We ran r²SCAN+rVV10 on the reaction Ru(dmbd)(CO)3 → C9H9O3Ru* + H* (dissociative adsorption; dmbd = 2,3-dimethylbutadiene) on bare Ru(0001) (1.01 nm² cell) (remark: not checked against measurements; a further reaction gives a lower product; other bonds change too) and found that its reaction energy from separated reactants to product is -4.32 eV. When the reaction NH3* + O* → NH2* + OH* on Mo(110) precovered with 8.0 O per nm² (1.12 nm² cell) is calculated with r²SCAN+rVV10//rev-vdW-DF2 (remark: not checked against measurements), the surface reaction energy ΔE, each adsorbate in its own cell is 0.25 eV.